Simulation summary

| crystal | space group | theory | remark | mh* (harmonic average over directions) [m0] |
|---|---|---|---|---|
| MgCu2ZrTe4 | I-42m | r²SCAN | - | 1.001 |
| Hf2H4Se3S | Cm | rVV10 | doubtful | 0.293 |
| CaSnN2 | P4/nmm | LDA | doubtful | 0.659 |
| YSc2In3TeS5 | Cm | GGA-PBEsol | doubtful | 0.609 |
| Si2AsN3 | P21 | GGA-PBEsol | - | 0.768 |
| CdAt2 | R-3m | r2SCAN+D3(BJ) | doubtful | 0.767 |
| ordered InP0.5Sb0.5 | I-42d | TASK | - | 0.128 |
| CaTlAlS4 | Cmcm | GGA-PBEsol | doubtful | 1.373 |